Computed values

Al7BN8 in Cm, Er on Al's site, an ordered alloy, on the 4b site with 4 N neighbours at a mean 1.90 Å by G0W0 from r2SCAN + r2SCAN relaxation energies (remark: the carriers may be the host's own; the host's gap may be too narrow; not converged with the cell's size; not checked against measurements; 4f levels left out) → transition level above valence band (+2/0) 1.28 eV
amorphous GaZnO_x (Ga/Zn = 1/2), Zn atom (bonded to 3 O; to 4 O without the defect; 3.00 Å from the defect) at interstitial H (charge -1; as a hydroxyl; nearest metals Zn at 2.4 Å, Ga at 2.6 Å, Zn at 2.6 Å, Ga at 2.6 Å and Zn at 3.0 Å) by HSE06 on r2SCAN geometries (remark: such values missed their lab check; a learned potential made the glass; metals trap two of the electrons, and in HSE06 such forms are almost never as stable as charge +1) → quadrupole coupling C_Q of ⁶⁷Zn -21.8 MHz
amorphous oxide with a metal composition of In:Ga:Zn = 1:1:4, Ga atom (bonded to 4 O at 1.81 to 1.89 Å) (the lower in coupling of 2 such), defect-free, melt-quenched sample 5 by r²SCAN (remark: such values missed their lab check; a learned potential made the glass) → quadrupole coupling C_Q of ⁷¹Ga -12.7 MHz, field-gradient asymmetry η 0.59
bare Ge(100) slab with p(2×2) buckled dimer rows, etch step (*Ge)2(*GeI)GeI → the surface without it + GeI2(g) (GeI2 leaving, with its neighbour's I; once the site has reacted with 1 I2), 1.28 nm² surface cell by r2SCAN+rVV10 (remark: a structure isn't fully relaxed; the saddle covers only part of the step) → Ge-I distance at the transition state (a bond that the reaction forms) 2.91 Å, Ge-I distance at the transition state (a bond that the reaction breaks) 2.76 Å, Ge-Ge distance at the transition state (a bond that the reaction breaks, shortest of 3) 2.49 Å, Ge-Ge distance at the transition state (a bond that the reaction breaks, longest of 3) 3.36 Å, lower bound on the transition state's imaginary frequency 118 cm-1